According to r²SCAN on r²SCAN+rVV10 geometries, a surface Ru atom (bonded to 6 Al and 4 Ru, and to I of the adsorbate; 0.1 Å above the adsorbate-free surface's top heavy atom; one of 4 alike) beside intact adsorbed SiI4 on clean (110) surface of RuAl (areal coverage of 1.00 per square nanometer) (remark: at best metastable, as a reacted form is lower) has a Bader charge of Ru (ground state) of -1.59 e and a Bader charge of Ru (with the core hole, counting its charge) of -1.45 e. According to r²SCAN on r²SCAN+rVV10 geometries, a surface Ru atom (bonded to 9 Ru, and to O of the adsorbate; level with the adsorbate-free surface's top heavy atom) beside the adsorbed product of the step MoO2Cl* → MoO2* + Cl* (earlier: MoO2Cl2 dissociates at its bond to Cl) on clean Ru(0001) (areal coverage of 0.99 per square nanometer) (remark: the product may have lower forms) has a Bader charge of Ru (ground state) of 0.18 e and a Bader charge of Ru (with the core hole, counting its charge) of -0.12 e. According to r²SCAN, migration of the ruthenium interstitial in molybdenum mononitride (Pnma) (a > c > b) has a Bader charge of Ru (at the transition state) of -0.01 e, a magnetic moment of Ru (at the transition state) of 0.0 μB, a relaxation volume (at the transition state) of 22.8 Å³, a shortest Ru-N distance (at the transition state) of 1.83 Å and a shortest Ru-Mo distance (at the transition state) of 2.21 Å. At the r²SCAN level, Ru_i in amorphous Ta<sub>39</sub>Al<sub>14</sub>N<sub>47</sub> (geometry-optimized from the largest cavities, site average) (remark: a learned potential made the glass) shows a Bader charge of Ru (at rest) of -0.49 e, a Bader volume of Ru (at rest) of 18.1 Å³, a magnetic moment of Ru (at rest) of 0.0 μB and a distance from Ru to its nearest atom (at rest) of 2.07 Å. At the r²SCAN level, migration of the ruthenium interstitial in nickel monosilicide (Pnma) (short axis b, intermediate axis a, long axis c) shows a Bader charge of Ru (at the transition state) of -1.62 e, a magnetic moment of Ru (at the transition state) of 0.0 μB, a relaxation volume (at the transition state) of 23.9 Å³, a shortest Ru-Si distance (at the transition state) of 2.21 Å and a shortest Ru-Ni distance (at the transition state) of 2.46 Å. At the r²SCAN on r²SCAN+rVV10 geometries level, a Ru atom (in C5H5Ru; bonded to 5 C, and to 4 Cu of the surface) of the adsorbed product of the step RuCp2 → Ru(C5H5)* + C5H5* on bare Cu(111) (coverage 1.14 per nm²) (remark: the product may have lower forms) shows a Bader charge of Ru (ground state) of 0.25 e, a Bader charge of Ru (with the core hole, counting its charge) of -0.06 e and an adsorbate's gain of Bader electrons with the core hole (which overstates the charge transfer) of 1.15. According to r²SCAN+rVV10, one Ru atom on free-standing monolayer 1H-MoS2 with a vacancy of one Mo and three of its S neighbours (cut from the upper face) (where it lands from below) has a Bader charge of Ru of 0.19 e, a Hirshfeld moment of Ru of 0.17 μB, a net spin moment of 0 μB, a shortest Ru-S distance of 2.20 Å and a shortest Ru-Mo distance of 2.56 Å. At the r²SCAN level, an extra Ru atom in amorphous SiO2 with one OH group to six Si (charge 0, mean over cells' lowest sites) (remark: the glass is a bond-switching model) shows a Bader charge of Ru of 0.62 e and a net spin moment of 1.3 μB. According to r²SCAN, an extra Ru atom in amorphous HfSiO4 (charge 0, mean over cells' lowest sites) (remark: a learned potential made the glass) has a Bader charge of Ru of 0.29 e and a net spin moment of 1.3 μB. At the r²SCAN level, an interstitial ruthenium atom in 4H-silicon carbide (4H polytype, charge +2, atom: Ru with 6 Si at 2.16 to 2.65 Å and 6 C at 2.19 to 2.22 Å, part of the defect) shows a Bader charge of Ru (ground state) of -0.02 e. According to r²SCAN, substitutional ruthenium on an tungsten site in a-W<sub>2</sub>N (averaged over sites) (remark: a learned potential made the glass) has a Bader charge of Ru of -0.54 e, a Bader volume of Ru of 16.4 Å³, a magnetic moment of Ru of 0.0 μB and a distance from Ru to its nearest atom of 2.40 Å.